Simulation summary

a-Sn<sub>0.13</sub>As<sub>0.32</sub>Se<sub>0.55</sub>; r2SCAN (remark: a learned potential made the glass); low-frequency dielectric constant 17.147